the reaction Ru(cyclo[C(C(CH3)2)CHCHC(CH3)CHCH])(chd)* → Ru(chd)* + cyclo[C(C(CH3)2)CHCHC(CH3)CHCH]* on Ru(10-11) (chd: 1,3-cyclohexadiene) was studied in optB88-vdW//rev-vdW-DF2 (remark: the same calculation in rev-vdW-DF2 missed its lab check; an adsorbate's ring lies on the surface, and has nearly left its metal; the saddle has no imaginary mode on a rigid slab; the barrier may be too low, as DFT didn't follow the whole path), where its activation energy (E<sub>a</sub>) relative to the adsorbed reactant state equals 0.63 eV.
Within RPBE//rev-vdW-DF2, the reaction Rh(C2H4)2(acac)* → Rh(CH3C(O)CHC(CH2)O)(C2H4)2* + H* on Rh(111) precovered with 10.2 O per nm² (1.57 nm² cell, acac: acetylacetonate) (remark: includes a transfer of charge that depends on the cell, and is probably overstated; the reactant is unbound in this method, so this means little) is found to have an activation energy (E<sub>a</sub>) relative to the adsorbed reactant state of 1.60 eV.